DFT results

Compound & Space group & System & Functional & Result \\
\hline
orthorhombic Cs2MgCdAg2S4 & C222 & - & SevenNet-0+D3(BJ) (machine-learned potential) & Voigt–Reuss–Hill shear modulus 9.91 GPa; Young's modulus (Voigt–Reuss–Hill average) 26.01 GPa; ν_H 0.312; polycrystalline P-wave velocity 2.812 km s⁻¹; shear sound speed (polycrystalline) 1.469 km s⁻¹; Debye temperature (elastic) 163.1 K \\
monoclinic Pt2Ni3Al5 & C2/m & biaxial ε_∥ = +1.5%, (001) plane & PET-OMAD-S (machine-learned potential) & strain energy E_s 5.047 meV per atom; average of the two in-plane principal stresses (tension taken as positive) 4.037 GPa \\
monoclinic Cu2VTe3 & P21/m & - & LDA & electronic DOS in a window of about ±0.4 eV centered on the Fermi energy 0.553 states/eV per atom; spin polarization near the Fermi level 68.74 %; largest atomic spin magnetic moment 1.270 Bohr magnetons \\
trigonal Cs2NiTeO6 & P-3m1 & at a pressure of 8 GPa & DD-RSH-CAM & computed minimum direct band gap 5.107 eV \\